| formula | space group | functional | formation energy per atom [eV per atom] |
|---|---|---|---|
| Zr2Y4C5N | Cm | PBEsol | -0.57 |